## HgCdBeSe3 (#156)
r²SCAN results
ρ_calc: 6.202 g/cc
average distance from each atom to its closest neighbor: 2.438 Å
a: 4.087 Å
unit-cell edge length c: 10.34 Å
average distance from the Be site to its 4 nearest neighbors: 2.377 Å

## HfPtS4 (P2/m)
PBE+D3(BJ) results
ρ_calc: 7.034 g/cc
average distance from each atom to its closest neighbor: 2.441 Å
a: 5.636 Å
unit-cell parameter b: 3.588 Å
unit-cell edge length c: 5.863 Å
angle between the a and c axes of the conventional cell: 92.29 deg

## AsSb3SeTe5 (#8)
PBE+D3(BJ) results
ρ_calc: 6.588 g/cc
average distance from each atom to its closest neighbor: 2.902 Å
a: 19.37 Å
unit-cell parameter b: 4.165 Å
unit-cell edge length c: 7.278 Å
angle between the a and c axes of the conventional cell: 96.47 deg

## HfTiCN (P4/mmm)
GGA-PBEsol results
ρ_calc: 9.749 g/cc
average distance from each atom to its closest neighbor: 2.198 Å
a: 3.109 Å
unit-cell edge length c: 4.447 Å
average distance from the Ti site to its 6 nearest neighbors: 2.207 Å

## TaSe2 (#166)
PBE+D3(BJ) results
ρ_calc: 8.735 g/cc
average distance from each atom to its closest neighbor: 2.596 Å
a: 3.431 Å
unit-cell edge length c: 18.95 Å
shortest Ta–X distance (X any atom): 2.596 Å
experimental value: density 8.593 g/cm³ (CdCl2 type, powder, X-ray density), a = 3.428, c = 19.1 Å (3R, phase reported at Ta excess x 0.03-0.25)

## TaHfGe2 (#123)
r²SCAN results
ρ_calc: 11.19 g/cc
average distance from each atom to its closest neighbor: 2.649 Å
a: 3.759 Å
unit-cell edge length c: 5.299 Å
average distance from the Ge site to its 6 nearest neighbors: 2.655 Å

## SnZrSr2O6 (#87)
GGA-PBEsol results
ρ_calc: 5.948 g/cc
average distance from each atom to its closest neighbor: 2.165 Å
a: 5.710 Å
unit-cell edge length c: 8.240 Å
average distance from the Zr site to its 6 nearest neighbors: 2.070 Å

## Pb3Tl (#225)
GGA-PBE results
ρ_calc: 10.73 g/cc
average distance from each atom to its closest neighbor: 3.463 Å
a: 7.997 Å
average distance from the Tl site to its 8 nearest neighbors: 3.463 Å

## Ag2B3 (#194)
GGA-PBE results
ρ_calc: 6.959 g/cc
average distance from each atom to its closest neighbor: 2.083 Å
a: 2.987 Å
unit-cell edge length c: 15.33 Å
average distance from the Ag site to its 7 nearest neighbors: 2.532 Å

## Os2ZrMgC4 (#99)
GGA-PBE results
ρ_calc: 9.197 g/cc
average distance from each atom to its closest neighbor: 1.776 Å
a: 3.671 Å
unit-cell edge length c: 7.290 Å
average first-shell bond length around the Zr site: 2.099 Å

## Au3AgSe2 (#166)
r²SCAN results
ρ_calc: 11.58 g/cc
average distance from each atom to its closest neighbor: 2.719 Å
a: 3.989 Å
unit-cell edge length c: 26.75 Å
average first-shell bond length around the Au site: 3.042 Å

## pyrite-type PtP2 (Pa-3), -1.5% biaxial strain in the (001) plane
GGA-PBEsol results
ρ_calc: 9.476 g/cc
average distance from each atom to its closest neighbor: 2.235 Å
shortest P–neighbor distance in the first coordination shell: 2.172 Å
first-shell P bond distance (max.): 2.383 Å
out-of-plane strain ε_⊥ for the (001) orientation: 0.592 %
experimental value: unstrained PtP2 (Pa-3): density 9.01 g/cm³ (298 K)

## WHfSe4 (#7)
GGA-PBE results
ρ_calc: 8.345 g/cc
average distance from each atom to its closest neighbor: 2.580 Å
a: 6.407 Å
unit-cell parameter b: 6.373 Å
unit-cell edge length c: 6.726 Å
angle between the a and c axes of the conventional cell: 100.6 deg

## Ga6TiNb (#12)
GGA-PBEsol results
ρ_calc: 7.524 g/cc
average distance from each atom to its closest neighbor: 2.654 Å
a: 9.495 Å
unit-cell parameter b: 3.762 Å
unit-cell edge length c: 7.530 Å
angle between the a and c axes of the conventional cell: 113.4 deg

## Ni6MoNb (#187)
r²SCAN results
ρ_calc: 9.511 g/cc
average distance from each atom to its closest neighbor: 2.502 Å
a: 5.057 Å
unit-cell edge length c: 4.266 Å
average distance from the Ni site to its 12 nearest neighbors: 2.555 Å

## PtNi (#187)
GGA-PBEsol results
ρ_calc: 16.14 g/cc
average distance from each atom to its closest neighbor: 2.605 Å
a: 2.682 Å
unit-cell edge length c: 4.190 Å
average distance from the Ni site to its 12 nearest neighbors: 2.644 Å

## Cu7NaO4 (#12)
GGA-PBEsol results
ρ_calc: 5.521 g/cc
average distance from each atom to its closest neighbor: 1.850 Å
a: 6.183 Å
unit-cell parameter b: 5.952 Å
unit-cell edge length c: 8.726 Å
angle between the a and c axes of the conventional cell: 94.97 deg

## ordered InAs0.75P0.25 (#215), +0.8% (001) biaxial strain
GGA-PBE results
ρ_calc: 5.114 g/cc
average distance from each atom to its closest neighbor: 2.639 Å
shortest As–neighbor distance in the first coordination shell: 2.677 Å
first-shell As bond distance (max.): 2.678 Å
out-of-plane strain ε_⊥ for the (001) orientation: -0.926 %

## trigonal Se
GGA-PBE results
ρ_calc: 4.470 g/cc
average distance from each atom to its closest neighbor: 2.405 Å
unit-cell edge length c: 5.052 Å
average distance from the Se site to its 2 nearest neighbors: 2.405 Å
experimental value: density 4.79 g/cm³ (α, blue, hexagonal, 293 K), a = 4.36, c = 4.96 Å (γ)

## Al3Ga3AsSb5 (#156)
LDA results
ρ_calc: 4.926 g/cc
average distance from each atom to its closest neighbor: 2.587 Å
a: 4.263 Å
unit-cell edge length c: 20.86 Å
average distance from the As site to its 4 nearest neighbors: 2.531 Å

## Tl2Li4CTe (#166)
GGA-PBE results
ρ_calc: 6.033 g/cc
average distance from each atom to its closest neighbor: 2.736 Å
a: 4.465 Å
unit-cell edge length c: 27.55 Å
average distance from the Te site to its 8 nearest neighbors: 2.790 Å

## CsCl-type CsBr (#221)
GGA-PBE results
ρ_calc: 4.184 g/cc
average distance from each atom to its closest neighbor: 3.800 Å
a: 4.387 Å
average distance from the Br site to its 8 nearest neighbors: 3.800 Å
experimental value: density 4.44 g/cm³ (cubic), a = 4.29 Å (CsCl type (B2), 298 K)

## rock-salt NbC
GGA-PBE results
ρ_calc: 7.761 g/cc
average distance from each atom to its closest neighbor: 2.239 Å
a: 4.478 Å
average distance from the Nb site to its 6 nearest neighbors: 2.239 Å
experimental value: density 7.78 g/cm³ (B1 (rock salt)), a = 4.47 Å (fcc, 298 K)

## CrWN2 (#164)
GGA-PBE results
ρ_calc: 11.84 g/cc
average distance from each atom to its closest neighbor: 2.085 Å
a: 2.803 Å
unit-cell edge length c: 5.438 Å
average distance from the Cr site to its 6 nearest neighbors: 2.055 Å